Compound  System  Functional  Voronoi spin population of the atom [electrons]
Si  Ga-vacancy pair (Ga$_{\mathrm{Si}}$–V$_{\mathrm{Si}}$), charge -1, spin 1, about C3v symmetry, nucleus: Ga with 3 Si at 2.39 Å, part of the defect, 3.73 Å from the atom with the most spin  DD-PBE0 on HSE06 geometries  -0.004